Computed values

O vacancy with 2 H atoms added near the interface between orthorhombic Hf$_{0.5}$Zr$_{0.5}$O$_{2}$(100) and amorphous SiO$_{2}$, 5.9 Å into the orthorhombic Hf0.5Zr0.5O2 from interface 1; HSE (remark: one site in one model; this method missed its lab check); trap energy above the o-Hf$_{0.5}$Zr$_{0.5}$O$_{2}$ valence band maximum, +2/0 transition: 3.42 eV; trap energy above the o-Hf$_{0.5}$Zr$_{0.5}$O$_{2}$ valence band maximum, 0/-1 transition: 4.91 eV; trap energy above the o-Hf$_{0.5}$Zr$_{0.5}$O$_{2}$ valence band maximum, -3/-4 transition: 5.51 eV